Compound & System & Theory & Remark & Result \\
\hline
near-interface O_i at the Al$_{0.25}$Ga$_{0.75}$N(0001)/Al$_2$O$_3$ interface & 0.9 Å into the amorphous Al2O3 from interface 1, the Ga face, (0001), of Al0.25Ga0.75N against Al2O3, bonded to 3 Al at charge +1, bonded to 3 Al at charge -2 & HSE06 & one site in one model; the defect moves or rebonds away from this site; this method missed its lab check & E$_t$ − E$_v$ (0/-2), Al$_{0.25}$Ga$_{0.75}$N 1.76 eV; CTL (0/-2) depth below the Al$_{0.25}$Ga$_{0.75}$N CBM 1.96 eV; 0/-2 CTL referenced to the VBM of amorphous Al$_2$O$_3$ 2.06 eV; trap depth below the conduction band of amorphous Al$_2$O$_3$, 0/-2 transition 3.38 eV \\
an N dangling bond (backed by three Ga) with added Cl near the interface of Si3N4 on the polar faces of Al0.25Ga0.75N & 1.0 Å into the Al0.25Ga0.75N from interface 2, the N face, (000-1), of Al0.25Ga0.75N against Si3N4 & HSE06 & one site in one model; a metastable level; a lower structure may be missing; the passivant also bonds to other atoms; the passivant doesn't stay bonded at the defect; the defect moves or rebonds away from this site; this method missed its lab check & E$_t$ − E$_v$ (0/-1), Al$_{0.25}$Ga$_{0.75}$N 2.32 eV \\